Compound; Space group; System; Theory; Surface energy per unit area [J/m^2]
lithium magnesium palladium antimonide LiMgPdSb; F-43m; (1 1 1) face; r2SCAN+rVV10; 0.80
CuYTeSe; P2_1/c; (1 0 0) face; r2SCAN+rVV10; 0.72